r2SCAN + Landauer transport gives the Ru-decorated Σ3(111)/[1-10] coherent twin GB in fcc-Rh (on Rh sites, solute coverage 3.2 atoms/nm²) (remark: this method missed its lab check on pure metals' clean boundaries; the solute hardly binds there; the solute's site lies off the boundary plane; may not be converged) an increase in resistance-area product over the clean boundary of 0.0301 fΩ m², a resistance-area product of 0.104 fΩ m², a R̄ of 18.7 % and a ballistic Landauer conductance per unit area of 1.799 ×10¹⁵ S/m².